Simulation summary

| Crystal | Symmetry | Functional | Remark | Energy of mixing ΔE_mix (reference states: Ba2HgAsSb and Ba2HgBiSb, both in space group P21/m) [meV/atom] |
|---|---|---|---|---|
| Ba4Hg2BiAsSb2 | Pm | r2SCAN | doubtful: the cell and its end members may not have kept one structure | 27.70 |